Computed values

Task: estimate the HSE06 result for V_Ge in zinc-blende SiGe [F-43m, No. 216] (an ordered alloy, charge -2, spin 1, about D2d symmetry, nucleus: Ge with 4 Si at 2.40 to 2.42 Å, 6.37 Å from the atom with the most spin, mean of 4 alike) (remark: a lower, rearranged state exists; the state is in doubt; the isotropic part lacks core polarization).
Answer: principal ⁷³Ge hyperfine value (smallest in size) -1.58 MHz, principal ⁷³Ge hyperfine value (middle in size) -1.64 MHz and principal ⁷³Ge hyperfine value (largest in size) -2.95 MHz

Q: What does HSE06 give for N on Ge's site in diamond-cubic Ge [Fd-3m] (at the measured lattice, charge 0, spin 1/2, about C3v symmetry, nucleus: Ge with 4 Ge at 2.45 to 2.46 Å, 8.26 Å from the atom with the most spin, mean of 6 alike) (remark: probably depends on the cell's size; sensitive to the k-mesh; rough, as it's sensitive to the k-mesh; the isotropic part lacks core polarization)?
A: The principal ⁷³Ge hyperfine value (smallest in size) is -7.68 MHz, the principal ⁷³Ge hyperfine value (middle in size) is -7.86 MHz and the principal ⁷³Ge hyperfine value (largest in size) is -8.34 MHz.

Q: What does HSE06 give for N_O in rutile GeO2 [P4_2/mnm, No. 136] (charge +2, spin 1/2, about C1 symmetry, nucleus: Ge with 5 O at 1.76 to 2.18 Å and 1 N at 1.86 Å, 1.86 Å from the atom with the most spin) (remark: this charge is never the stable one; the isotropic part lacks core polarization)?
A: The principal ⁷³Ge hyperfine value (smallest in size) is 14.9 MHz, the principal ⁷³Ge hyperfine value (middle in size) is 15.2 MHz and the principal ⁷³Ge hyperfine value (largest in size) is 15.5 MHz.